First-principles data

compound	space group	system	functional	remark	result
zirconium nitride Zr₂N	P3̄m1	(101̄0) slab, 8.5 Å thin film	r2SCAN meta-GGA	-	E_surf 2.42 J m⁻²
Mn-Fe compound Mn₃Fe₄	C2/m	(1 1 0) slab, 7.6 Å thin film	HSE06 hybrid DFT	doubtful: the result may owe much to the strain of another method's geometry	density of states N(E) averaged over approximately EF ± 0.2 eV 0.357 states/eV per atom; DOS spin polarization near EF -37.55 %
antiperovskite Sc3InN	Pm-3m	-	OFR2	-	density of states N(E) averaged over approximately EF ± 0.4 eV 0.470 states/eV per atom
Y-Sn compound Y₃Sn₇	Cmmm	-	HSE06 hybrid DFT	-	computed band gap 0.00 eV